Simulation summary

Crystal	Case	Theory	Shortest nonbonded distance from adsorbate H to surface As [Å]	Largest change in Br-H bond length on adsorption [Å]
HBr on a 2×2 GaAs(100) surface terminated in As dimers, one H per dimer	intact molecule, surface coverage 0.78 nm^-2	r²SCAN+rVV10	2.28	0.049